DFT results

HSE06@PBE gives WTeO$_{6}$ (R$\bar{3}$) (+1% (0001) biaxial strain) a computed band gap of 3.01 eV.

HSE06@PBE gives Ga$_{2}$Al$_{2}$P$_{3}$As (Amm2) (-2.4% uniaxial deformation along [010]) a computed band gap of 1.93 eV.